At the RPBE//r²SCAN+rVV10 level, the reaction SnH3* + H* → SnH2* + H2(g) (elimination from an adsorbed fragment; the group's H leaves with the other site's H) at two bonded surface atoms (Ge-SnH3 and Ge-H) on otherwise H-terminated Ge(110) (1.36 nm² cell) (remark: not checked against measurements) shows an activation barrier of 1.26 eV and a ΔE‡_rev (adsorbed products) of 0.47 eV.

According to r²SCAN on r²SCAN+rVV10 geometries, a surface O atom (bonded to 3 Zr, and to Mo of the adsorbate; 0.7 Å below the adsorbate-free surface's top heavy atom) beside intact adsorbed MoOCl4 on hydroxylated m-ZrO2(-111) at a bridging OH coverage of 4.5 nm⁻² (coverage 0.75 per nm²) (remark: a bond of the surface opens) has a Bader effective charge of oxygen in the ground state of -1.24 e and an O Bader charge (core-hole state, incl. hole charge) of -0.81 e.

At the r²SCAN on HSE06 geometries level, F on O's site next to Ti on Hf's site in HfO2 (space group Pca21) (charge 0, spin 1/2, on the O site with 3 Hf at a mean 2.10 Å, about C1 symmetry, nucleus: Ti with 6 O at 2.04 to 2.39 Å and 1 F at 2.15 Å, part of the defect and with the most spin) (remark: the electron may be partly the host's own) shows a net unpaired spin inside the atomic Voronoi polyhedron of 0.898 electrons.

At the r²SCAN with HSE06 band edges level, Au_i in MgZnO2 (magnesium zinc oxide) (space group Pmc21, no. 26) (an ordered alloy, with the pure elements as reservoirs) (remark: a lower state may be missing; not checked against measurements) shows a preferred defect charge q with the electron chemical potential at mid-gap of 1 e.

According to HSE, Li_Ga in beta-gallium oxide (charge +1, spin 3/2, on the Ga site with 4 O at a mean 1.84 Å, about Cs symmetry, nucleus: Li with 4 O at 1.81 to 1.93 Å, part of the defect, 1.93 Å from the atom with the most spin) (remark: the ground state is unsure) has a smallest-magnitude principal component of the ⁷Li HFC tensor of -2.56 MHz, a ⁷Li principal hyperfine coupling constant of intermediate magnitude of -2.83 MHz and a largest-magnitude principal value of the ⁷Li hyperfine tensor of -4.65 MHz.

According to ωB97M-V//r²SCAN+rVV10, the reaction Sc* + 3 F* + 3 CH3COOH(g) → Sc vacancy + Sc(CH3COO)3(g) + 3 HF(g) at a top Sc atom (originally bonded to 5 F) on (100) ScF3 at the fivefold site (1.62 nm² cell) (remark: r2SCAN+rVV10 missed its lab check on which materials etch; includes a rearrangement of the surface; the vacancy's form may be peculiar to r2SCAN+rVV10) has an overall reaction energy, normalized per atom removed of 4.83 eV.

At the binary-encounter-Bethe (BEB) theory on G0W0 levels//ωB97X-D3(BJ) level, gaseous In(NH2)3 (name: triamidoindium) (remark: not checked against measurements) shows a total electron-impact ionization cross section at 70 eV of 13.1 Å², a total electron-impact ionization cross section at 100 eV of 13.0 Å², a total electron-impact ionization cross section at 200 eV of 10.7 Å², a total electron-impact ionization cross section at 500 eV of 6.50 Å² and a total electron-impact ionization cross section at 1000 eV of 4.01 Å².

At the r²SCAN level, an O atom (bonded to 4 In at 2.12 to 2.25 Å) in amorphous In-Ga oxide (In:Ga = 2:1) (defect-free, quenched sample 4) (remark: such values missed their lab check; a learned potential made the glass; the sign means little, as η is near 1) shows a ¹⁷O quadrupole coupling constant (C_Q) of -2.54 MHz and an electric-field-gradient (EFG) asymmetry η of 0.91.

According to ωB97M-V//ωB97X-D3(BJ), gaseous Mg(NEtMe)2 (name: bis(ethylmethylamido)magnesium) (remark: not checked against measurements) has a vertical ionisation energy (VIE) of 7.19 eV, an adiabatic IP of 6.94 eV, an AEA of 0.17 eV and a vertical detachment energy of the anion of 0.86 eV.

According to GGA-PBEsol, tetragonal (P42/nmc) HfO2 with Gd on 6.25% of the cation sites and compensating vacancies on 1.56% of the O sites (clamped to the polar phase's (111) plane at -3% biaxial strain, in its own lowest orientation, one quasi-random Hf30Gd2O63 cell) (remark: the same calculation in r2SCAN+rVV10 missed its lab check; the tetragonal cell is distorted, and is tetragonal only on average) has an energy difference from the polar Pca2_1 film, E − E_film(Pca2_1) of -31.2 meV per formula unit.

According to r²SCAN+rVV10, a Pca2_1 Hf0.5Zr0.5O2 (011) slab in vacuum (4 cation layers) (polar axis c, Hf and Zr in alternate planes, 1×2 cell, with 1 × (O²⁻ added on the positive face and O²⁻ taken off on the negative face) per 75 Å² cell, faces named by its polarization as cut) (remark: not checked against measurements; the film left that phase as it relaxed, and what it became depends on the search; the bare film is only metastable) has a surface charge-pair formation energy E_f with respect to the clean film (per pair, negative when favoured) of -2.711 eV.

According to r²SCAN+rVV10, zinc blende Al0.67Sc0.33N with Ca on 4.17% of the cation sites and Ti on 4.17% of the cation sites (stress-free, one quasi-random Al28Sc16Ti2Ca2N48 cell) has an average AIM (Bader) charge of Al of 2.48 e, an average AIM (Bader) charge of Sc of 1.86 e, an average AIM (Bader) charge of Ca of 1.41 e, an average AIM (Bader) charge of Ti of 2.02 e and an average AIM (Bader) charge of N of -2.21 e.

At the rev-vdW-DF2 level, the reaction Ni(tmeda)Cl* → NiCl* + tmeda* on Al-terminated Ni2Al3(10-11) (tmeda: tetramethylethylenediamine) (remark: this method puts whole depositions too far uphill) shows a reaction energy for separately adsorbed reactants and products of 0.19 eV.

According to r²SCAN+rVV10, the band of the umbrella of CH3 bonded to C (2 modes per cell) at the reacting site after the step ZnEt2 → ZnEt* + Et* on pristine Ir(111) (1.0 nm² cell) (remark: such values missed their lab check in r2SCAN+rVV10; noisy force constants; the product may have lower forms) has a lowest harmonic frequency in the band of 1370 1/cm and a harmonic wavenumber of the highest mode in the band of 1389 1/cm.

At the r²SCAN-D4//ωB97X-D3(BJ) level, the gas-phase abstraction Si(CH3)3(N(CH3)2) + NH2 → Si(CH3)3(N(CH2)(CH3)) + NH3 (remark: the same calculation in ωB97M-V missed its lab check on activation energies) shows a ΔH‡ (298 K, doublet path, vs. separated reactants) of -18.4 kJ/mol.

At the optB86b-vdW level, a bilayer of GaSe-type Ga2SeTe (Se-Ga-Ga-Te from the bottom) on ZrSe2 midway between AbC AbbA and AbC BccB stacking (sites lettered from the bottom, anions in capitals, strained to a common lattice) (remark: not checked against measurements; rough, as the gap is nearly or fully closed) shows a potential step ΔV (upper minus lower vacuum) of 406.2 mV.